According to DFT-PBE, Sb substituting for Ge (site 1 of 2) in HfSnGe2O8 in I-4 (1 in 8) (remark: doubtful) has a ΔE_sub of 2.07 eV.

At the PET-OMAD-S (machine-learned potential) level, P_Ge (next to 3 Ge and 1 Si) in ordered Ge0.75Si0.25 in P2/m, monoclinic (1 in 24) shows a ΔE_sub of 0.17 eV.

According to DFT (LDA), W_Ti in rock-salt TiN (1 in 16) (remark: doubtful) has a ΔE_sub of 3.52 eV.

According to rVV10, S_P (next to 1 Al, 2 B and 1 P) in AlBP2 in C2/m, monoclinic (1 in 24) has a ΔE_sub of 0.74 eV.

At the DFT (LDA) level, Se_P in AlB3P2Sb2 in Cmm2, orthorhombic (1 in 8) (remark: doubtful: it includes the strain energy of another functional's geometry) shows a ΔE_sub of 1.02 eV.

According to r²SCAN+rVV10, Na_K in K2PdCl4 in P4/mmm, tetragonal (1 in 8) has a ΔE_sub of 0.64 eV.

At the revPBE level, Cd_Na (3-fold site) in Na2S in Pnma, orthorhombic (1 in 16) (remark: doubtful: it includes the strain energy of another functional's geometry) shows a ΔE_sub of 1.90 eV.

According to rSCAN, Na substituting for Ca in CaGe2 in P-3m1 (1 in 9) (remark: doubtful: it includes the strain energy of another functional's geometry) has a ΔE_sub of 0.82 eV.

According to PBE+D3(BJ), P_S (next to 3 Mo) in ZrMoS4 in P-6m2, hexagonal (1 in 16) has a ΔE_sub of 1.50 eV.

At the DFT (LDA) level, Cd_Al (site 1 of 2) in InGaAl2P4 in R3m, rhombohedral (1 in 8) (remark: doubtful: it includes the strain energy of another functional's geometry) shows a ΔE_sub of 1.82 eV.

According to MACE-MPA-0 (machine-learned potential), Al_Cd in CaCdGeP2 in P6_3mc, hexagonal (1 in 6) has a ΔE_sub of -1.23 eV.

At the DFT-r2SCAN level, Nb_Sn in SnWO5 in Pmc2_1, orthorhombic (1 in 4) (remark: doubtful: it includes the strain energy of another functional's geometry) shows a ΔE_sub of -4.82 eV.

According to MACE-MPA-0 (machine-learned potential), Ga_Pb (site 1 of 3) in ordered PbS0.2Se0.8 in C2/m, monoclinic (1 in 15) has a ΔE_sub of 0.70 eV.

According to PET-OMat-S (machine-learned potential), Ta_Nb in fergusonite YNbO4 (1 in 4) has a ΔE_sub of -0.98 eV.

At the DFT-PBEsol level, B_Si in ordered Ge0.5Si0.5O2 in Cmmm, orthorhombic (1 in 8) (remark: doubtful: it includes the strain energy of another functional's geometry) shows a ΔE_sub of 5.45 eV.

According to LAK, Sb_Mo in TaMoS4 in P-6m2, hexagonal (1 in 4) (remark: doubtful: it includes the strain energy of another functional's geometry) has a ΔE_sub of 4.74 eV.

At the LAK level, Fe_Ir in gamma-Ir2Zn11 (1 in 4) (remark: doubtful: it includes the strain energy of another functional's geometry) shows a ΔE_sub of 1.67 eV.

At the DFT-PBEsol level, N_C (next to 1 Hf and 3 Si) in HfSiC2 in P3m1, trigonal (1 in 18) (remark: doubtful) shows a ΔE_sub of -1.04 eV.

According to DFT-PBEsol, Sb substituting for Ge in Cu2GeSe3 in Cm (1 in 5) (remark: doubtful: it includes the strain energy of another functional's geometry) has a ΔE_sub of 0.66 eV.

At the DFT-PBEsol level, Hg substituting for Ga in In2GaAlO6 in R3 (1 in 4) shows a ΔE_sub of 5.92 eV.

At the DFT-PBEsol level, Mo substituting for Ti in HfTiC2 in Pmmn (1 in 8) (remark: doubtful: it includes the strain energy of another functional's geometry) shows a ΔE_sub of 1.27 eV.

At the DFT-PBE level, Cu_Ge (site 5 of 5) in ordered NiGe0.625Si0.375 in Pm, monoclinic (1 in 10) shows a ΔE_sub of 0.98 eV.

At the MACE-MPA-0 (machine-learned potential) level, Se_S in 2H-TaS2 (1 in 16) (remark: doubtful: it includes the strain energy of another functional's geometry) shows a ΔE_sub of 0.26 eV.

At the PBE+D3(BJ) level, Ge_Ga in ordered In0.5Ga0.5Se in P6_3mc, hexagonal (under -1.5% of biaxial strain in the (0001) plane, 1 in 8) (remark: doubtful) shows a ΔE_sub of 1.42 eV.

At the PET-OMat-S (machine-learned potential) level, I_Te (site 5 of 7) in GeBi2Sb2Te7 in P3m1, trigonal (1 in 21) (remark: doubtful: it includes the strain energy of another functional's geometry) shows a ΔE_sub of -0.20 eV.

At the PBE+D3 level, Bi_Mg (site 1 of 2) in ordered Mg0.6Zn0.4O in I4/mmm, tetragonal (1 in 15) (remark: doubtful: it includes the strain energy of another functional's geometry) shows a ΔE_sub of 6.81 eV.

At the RPBE level, Mg_Cd (12-fold site) in KCd13 in Fm-3c, cubic (1 in 26) (remark: doubtful: it includes the strain energy of another functional's geometry) shows a ΔE_sub of -0.35 eV.

According to DFT-r2SCAN, Hf_Zr in Ba2ZrTiO6 in Fm-3m, cubic (1 in 4) has a ΔE_sub of -0.23 eV.

At the DFT-r2SCAN level, Si substituting for In in MgIn2S4 in I41/amd (1 in 8) (remark: doubtful: it includes the strain energy of another functional's geometry) shows a ΔE_sub of 1.99 eV.

According to DFT (LDA), Ge_In in w-InN (1 in 18) (remark: doubtful: it includes the strain energy of another functional's geometry) has a ΔE_sub of -0.43 eV.

According to DFT-PBE, In_Mg in wurtzite MgTe (1 in 18) has a ΔE_sub of 1.81 eV.

According to rev-vdW-DF2, Br substituting for S (site 4 of 4) in WMo3S8 in Pmm2 (1 in 16) has a ΔE_sub of 1.51 eV.